Computed values

* La₃O₆Sc (space group Amm2), (010) surface, 18.7 Å thick layer: DFT-HSE06 IP 5.55 eV
* Ca5Se4Te (space group I4/m), (001) surface, 6.0 Å film: DFT-PBEsol IP 4.94 eV
* CdCl₂F₂Rb₂, (100)-oriented film, thickness: approx. 9 Å, indexing: ordered cell, substitution: Cu for outermost Cd: DFT-PBEsol IP 5.34 eV
* ordered HgS₀.₅Se₀.₅ (space group I4̄2d), (110) surface, 10.6 Å thick layer: DFT-PBEsol IP 5.36 eV
* AsSSc (space group P4/nmm), (100) surface, 10.9 Å thick layer: DFT (LDA) IP 5.21 eV
* I₅La₂ (space group P2₁/m), (010) surface, 8.6 Å thick layer: DFT-PBEsol IP 3.63 eV
* KNaO₂Zn (space group C2/c), (001) surface, 8.9 Å thick layer: DFT-HSE06 IP 4.50 eV
* SrWO4, (010) film, about 12 Å thick (on the ordered crystal's own axes): DFT (LDA) IP 7.19 eV
* rock-salt NaCl, (001) surface, 8.4 Å thick layer: PBEsol+D3(BJ) IP 6.71 eV; vs lab value: NaCl (Fm-3m): ionisation energy 8.54 eV (photoelectric threshold)
* Cu₂O₄ScY (space group P3̄m1), (112̄0) surface, 6.7 Å thick layer: DFT (LDA) IP 4.63 eV
* HgZn4Te5 (space group R3m), (11-20) surface, 8.7 Å film: DFT-HSE06 IP 5.65 eV
* GeInSbTe₄ (space group R3m), isolated sheet, 1L: DFT-HSE06 (remark: doubtful) IP 5.59 eV